{"formula": "amorphous Si3N4 surface terminated with 4.3 NH2 and 4.3 NH per nm²", "case": "etch step (*N)3SiF + H2O(g) → (*N)2SiF(OH) + *NH (H2O breaking the Si-N back bond), Si site with initial bond lengths Si-F 1.61 Å and Si-N 1.74, 1.74, 1.75 Å, breaking the 1.74 Å bond, 1.16 nm² cell", "xc": "rev-vdW-DF2//r2SCAN+rVV10", "remark": "r2SCAN+rVV10 missed its lab check on barriers; a lower path may exist; its edge-sharing tetrahedra may be unusually reactive; one patch of a glass that a learned potential made; one site of one small amorphous model; the surface is metastable, as it has a lower form", "activation barrier (from the adsorbed state) [eV]": 2.07, "transition-state energy (relative to the separated reactants) [eV]": 1.50, "reverse barrier [eV]": 2.13}
{"formula": "amorphous In-Ga-Zn oxide (In:Ga:Zn = 2:1:2)", "case": "In atom (bonded to 6 O; 3.91 Å from the defect) at an O vacancy holding two H (charge +2; as one H on metal and a hydroxyl; the missing O was bonded to 3 In and 1 Ga; nearest metals Ga at 1.8 Å, In at 2.3 Å, In at 2.5 Å, In at 2.5 Å and Ga at 3.6 Å)", "xc": "DFT-r2SCAN", "remark": "such values missed their lab check, which had only other elements; a learned potential made the glass", "quadrupole coupling C_Q of ¹¹⁵In [MHz]": -130, "field-gradient asymmetry η": 0.27}
{"formula": "gas-phase protolysis Ir(acac)(CO)2 + CH3OH → Ir(CH3O)(CO)2 + Hacac", "case": "Hacac: acetylacetone (enol), acac: acetylacetonate", "xc": "transition-state theory with Eckart tunneling on ωB97M-V//ωB97X-D3(BJ)", "remark": "this method missed its lab check on rates; in ωB97M-V at 300 °C it's limited by the products' separation, so only an upper bound", "log10 of the reaction probability per collision (100 °C, high-pressure limit)": -18.9, "log10 of the reaction probability per collision (200 °C, high-pressure limit)": -14.5, "log10 of the reaction probability per collision (300 °C, high-pressure limit)": -11.9, "log10 of the reaction probability per collision (400 °C, high-pressure limit)": -10.6}
{"formula": "InGaZnO4 in the amorphous phase", "case": "O atom (of a hydroxyl; neighbours Ga at 1.93 Å (which has 4 O), Ga at 1.95 Å (5 O); H at 0.978 Å; 0.98 Å from the defect) at interstitial H (charge +1; as a hydroxyl; nearest metals Ga at 2.4 Å, Ga at 2.5 Å, Zn at 2.7 Å, Ga at 3.0 Å and Ga at 3.1 Å)", "xc": "r2SCAN ΔSCF", "remark": "a learned potential made the glass; without the cell's charged background, about 0.2 eV higher per unit of positive charge", "core-level O 1s binding-energy shift (relative to its element's mean in the defect-free film) [eV]": 2.29}